Simulation summary

| Compound | Symmetry | System | Method | Result |
|---|---|---|---|---|
| AgZnGaS₃ | Cm, No. 8 | (010)-oriented surface, slab thickness = 3.8 Å | r2SCAN meta-GGA | ionization energy 6.04 eV |
| Ga₃Al₂BAs₆ | P1, No. 1 | Pb-on-Al substitution (Pb_Al) (site 1 of 2), 1 out of 4 | r2SCAN meta-GGA | substitution energy 2.34 eV |
| CrRh5 | Cm | - | DFT (PBEsol) | density of states within about 0.4 eV of the Fermi level 1.211 states/eV per atom |
| BaAg₂GeSSe₃ | P1, No. 1 | neutral Se vacancy (V_Se) (site 1 of 3), 32 atoms per supercell, pure elements as reference | DFT (PBEsol) | formation energy 1.53 eV |